DFT-r2SCAN gives a pair made of hydrogen in an interstitial position and nitrogen substituting for oxygen in monoclinic hafnia (space group P2_1/c, #14) (O sublattice position coordinated by 4 Hf atoms, mean separation 2.20 Å, total spin magnetization 1 μB (charge state -1), 0 μB (charge state -2), metastable state of the -1 defect) (remark: one charge is never the lowest (negative U); the pair isn't bound at some charges; such values missed their lab check) a relaxation energy (charge -1, from the geometry of charge -2) of 1.48 eV, a Huang Rhys factor (charge -1, from the geometry of charge -2) of 45, an effective phonon energy (charge -1, along the -1/-2 configuration coordinate) of 28 meV, a relaxation energy (charge -2, from the geometry of charge -1) of 1.92 eV, a Huang Rhys factor (charge -2, from the geometry of charge -1) of 47 and an effective phonon energy (charge -2, along the -1/-2 configuration coordinate) of 37 meV.